Si-site B at the commensurate tetragonal MoSi2(110)/TiN(111) heterointerface, Ti-terminated on the TiN side, solute substitution for Si at a distance of 3.5 Å from the interface plane, one solute per 0.71 nm², 4:9 surface-cell coincidence, 0.1° rotation, strain on TiN 0.9% and 0.6%
functional: DFT-r2SCAN
remark: not checked against measurements; an idealized interface, with no sites tried inside the TiN
segregation energy from a substitutional site in bulk MoSi2 (negative if bound): -0.28 eV

Cl substituting for Si at the metastable form of the coincidence interface of tetragonal MoSi2(110) with O-terminated α-quartz SiO2(0001), one solute atom per 1.59 nm², matched at 9:7 surface cells, rotated by 19°, SiO2 strained by 4.4% and 4%
functional: DFT-r2SCAN
remark: not checked against measurements; an idealized interface, with no sites tried inside the SiO2; the partner has distorted; the clean interface may be only metastable; the host has moments that may be an artifact; the solute relaxes over 1 Å off that site
segregation energy from a substitutional site in bulk MoSi2 (negative if bound) (most stable site): -4.49 eV

B-for-Si substitution at the (114)[1-10] symmetric tilt grain boundary in MoSi2 with the C11b structure, areal solute density 1/0.81 nm⁻²
functional: RPBE
remark: not checked against measurements
segregation energy from a substitutional site in bulk MoSi2 (negative if bound) (most stable site): -1.39 eV

S substituting for Si at the coincidence interface of tetragonal MoSi2(110) with Ti(0001), 1 solute per 0.71 nm², 4:9 surface unit cell match, twist angle 0.1°, Ti strain 2.8% and 2.5%
functional: DFT-r2SCAN
remark: not checked against measurements; an idealized interface, with no sites tried inside the Ti; a lower structure may exist; a lower, rearranged form isn't counted
segregation energy from a substitutional site in bulk MoSi2 (negative if bound) (most stable site): -1.79 eV